r2SCAN+rVV10 gives a Hf monomer on the bare WC(0001) surface with W termination (remark: this method missed its lab check on barriers) a lowest hopping diffusion barrier of 0.262 eV. RPBE predicts that Ag_1 on Nb(110) (remark: the same calculation in r2SCAN+rVV10 missed its lab check on barriers) has a lowest hopping diffusion barrier of 0.200 eV. RPBE gives one Ag adatom on strained Cu(111) (εxx = εyy = +1.5%) (remark: not checked against measurements) a lowest hopping diffusion barrier of 0.041 eV. HSE06//r2SCAN+rVV10 predicts that a single adatom of V on a one-layer-thick WSe2 sheet (remark: the same calculation in r2SCAN+rVV10 missed its lab check on barriers) has a lowest hopping diffusion barrier of 0.240 eV.